Computed values

GGA-PBEsol run on C (space group Fd-3m), Ge migration by the vacancy mechanism, path: the lowest for long-range travel, on C's site, paired with a vacancy of C, charge -2 (remark: the same calculation in r2SCAN missed its lab check) finished: migration volume (positive if pressure raises the barrier) = 5.3 Å^3, minimum ∂Em/∂ε_biax over orientations, (001) plane, tensile strain positive = -438 meV/%, dE_m/dε for in-plane biaxial strain, (001) plane (ε > 0 in tension, max. over orientations) = 103 meV/%, lowest (signed) strain coefficient of the migration energy among orientations, under uniaxial tension along [110] = -216 meV/%, largest (most positive) strain coefficient of the migration energy among orientations, under uniaxial tension along [110] = 283 meV/%
LAK on r2SCAN geometries run on amorphous indium gallium oxide with an atomic In:Ga ratio of 1:5, Ga atom (neighbours O at 1.85, 1.88, 1.92 and 2.00 Å; nearest metal Ga at 3.18 Å; 1.77 Å from the defect) at an O vacancy (charge +1; the missing O was bonded to 1 In and 2 Ga; nearest metals Ga at 1.8 Å, In at 2.0 Å, Ga at 2.5 Å, Ga at 3.4 Å and Ga at 3.5 Å) (remark: not checked against measurements; a learned potential made the glass; the isotropic part lacks core polarization) finished: ⁶⁹Ga Fermi-contact hyperfine constant = 489 MHz, principal value of A(⁶⁹Ga) with the smallest magnitude = 473 MHz, intermediate-magnitude principal component of the gallium-69 hyperfine interaction = 475 MHz, principal value of A(⁶⁹Ga) with the largest magnitude = 520 MHz
rev-vdW-DF2 with HSE06 band edges run on MgO, Au-for-Mg substitution, atoms exchanged with reservoirs of the pure elements (remark: not checked against measurements) finished: defect formation energy with EF halfway between the VBM and CBM = 8.23 eV, lowest-formation-energy charge state at midgap = 0.00 e
PBEsol ΔSCF on r2SCAN+rVV10 geometries run on pristine CoSi2(111) terminated by a complete Si–Co–Si triple layer, N atom (bonded to 2 C and Zr, and to Si of the surface; one of 3 alike) of intact adsorbed ZrCp(NMe2)3, areal coverage of 0.91 per square nanometer (remark: not checked against measurements) finished: N 1s binding energy shift relative to N bonded to 2 C and Zr in gas-phase CpZr(NMe2)3, with the work function of the adsorbate-free surface added = 1.29 eV